Simulation summary

## cubic indium sesquioxide, Cd atom occupying an In lattice site, charge -1, on the In site with 6 O at 2.13 to 2.23 Å
r²SCAN results
remark: such values missed their lab check, which had only other elements
initial-state In 3d core-level shift (CLS) in binding energy vs. pristine bulk, mean over 6 atoms 3.4 Å from the defect centre: -0.42 eV
initial-state In 3d core-level shift (CLS) in binding energy vs. pristine bulk, mean over 3 atoms 3.8 Å from the defect centre: -0.34 eV